At the HSE06@PBE level, ZrSi₅N₈ [I4̄] (-1.5% biaxial strain in the (001) plane) shows a calculated bandgap energy of 4.73 eV.
According to PET-OMAD-S (machine-learned potential), ε-TiH2 [I4/mmm] (+1.6% biaxial strain in the (001) plane, other dimensions held) has a lowest zone-centre optic mode frequency (negative when imaginary) of 1104 cm⁻¹.
At the LDA level, Ni₆GeSi₅ [Pmm2] shows a density of states within about 0.4 eV of the Fermi energy of 0.285 states/eV per atom.
According to PBE, Ba₂FeSnO₆ [Fm3̄m] has a highest spin moment of any atom of 3.207 μ_B and a total energy with respect to the P4/mmm structure of 12.46 meV atom⁻¹.
According to PBE, TiW₃C₂ [P6₃/mmc] (on the lattice of HfW3C2) has a density of states within about 0.4 eV of the Fermi energy of 0.809 states/eV per atom.
According to PBEsol, WSiC2 [P3m1] (-1.2% biaxial strain in the (0001) plane) has a density of states at the Fermi level of 0.280 states/eV per atom, a mean carrier speed at the Fermi energy of 4.564 10⁵ m/s, a ΔE vs. the undeformed cell of 5.186 meV atom⁻¹ and an average in-plane normal stress (+ tensile, − compressive) of -6.037 GPa.
According to PBEsol, ordered Sn₀.₄Si₀.₆ [Imm2] (on the lattice of Ge2Si3) (remark: doubtful) has a density of states within about 0.2 eV of the Fermi energy of 0.075 states/eV per atom.
At the PBE level, CuBiCl₄ [Cmmm] shows a lowest zone-centre optic mode frequency (negative when imaginary) of -60.43 cm⁻¹.
At the r2SCAN level, HfNb₃C₂N₂ [P6̄m2] shows a C33 of 634.0 GPa and a C44 of 92.23 GPa.
According to r2SCAN, CoNiSi₄ [C2/m] has a density of states within about 0.4 eV of the Fermi energy of 0.177 states/eV per atom.
According to rVV10, AlBN₂ [P6̄m2] (remark: without LO-TO splitting) has a highest Γ-point phonon frequency of 1204 cm⁻¹.
At the PBEsol level, Fe₅Co₄Ni [Cmmm] (+0.8% biaxial strain in the (001) plane) shows a unit-cell parameter a of 3.972 Å, a unit-cell edge length b of 19.83 Å, a c-axis lattice parameter of 2.790 Å, a ρ of 8.668 g/cm^3, an average nearest-neighbor distance of 2.418 Å and a minimum first-shell coordination distance d_min of Fe of 2.413 Å.
According to PBE, Sr2ScTaO6 [P4/mmm] (+3.6% shear strain between [110] and [001]) has a ΔE vs. the undeformed cell of 3.665 meV atom⁻¹ and a shear stress τ of 2.437 GPa.
According to PBEsol, W2MoTi3Si3 [I4mm] has a density of states within about 0.2 eV of the Fermi energy of 0.812 states/eV per atom.
According to rSCAN, HfV₃Si₈ [Amm2] (+1.5% uniaxial strain along [001], other dimensions held) has a density of states within about 0.4 eV of the Fermi energy of 0.472 states/eV per atom.
At the HSEsol level, BaSc₂TiO₆ [R32] shows a calculated bandgap energy of 3.35 eV.
According to PBE, TlInSSe [P4/mmm] (+3.6% biaxial strain in the (100) plane, other dimensions held) has an average nearest-neighbor distance of 3.010 Å, a minimum first-shell coordination distance d_min of Se of 3.010 Å and a longest center-to-vertex distance in the Se coordination polyhedron of 3.029 Å.
According to revPBE+D3(BJ), ordered Sn₀.₂₅Ge₀.₇₅O₂ [Cmmm] has a m_h* (harmonic average over directions) of 1.457 m0.
At the LDA level, a freestanding sheet of ordered WTe₁.₅S₀.₅ (-1.5% biaxial strain in its plane) shows a calculated bandgap energy of 1.28 eV.
At the r2SCAN level, ScGaAl2N4 [Pm] shows an atomic volume of 11.6 A^3/atom.
According to PET-OMat-S (machine-learned potential), Au₃Si [Fm3̄m] has a lowest zone-centre optic mode frequency (negative when imaginary) of -53.86 cm⁻¹.
According to PBEsol, CuAl₇ [C2/m] (at 3 GPa) has an atomic volume of 15.0 A^3/atom.
According to PBEsol, ordered Si₀.₂₅Ge₀.₇₅C [P4̄3m] (-1.5% biaxial strain in the (111) plane) has a lowest zone-centre optic mode frequency (negative when imaginary) of 211.1 cm⁻¹, a direction-averaged optical dielectric constant of 7.666 and an isotropically averaged refractive index n(λ → ∞) of 2.769.
According to SCAN, zinc blende boron phosphide [F4̄3m] has a ΔH_f of -0.50 eV/atom. As measured, it has a formation enthalpy of -0.598 eV/atom (cubic, 298 K).